{"compound": "lead sulphide (PbS)", "system": "thin (001)-oriented layer, approx. thickness 15 Å, Sn instead of the outermost Pb", "method": "r²SCAN", "ionization potential [eV]": 4.59}
{"compound": "Ga2AsSb", "space_group": "P3m1", "method": "optB88-vdW", "DOS within ~0.4 eV of EF [states/eV per atom]": 0.051}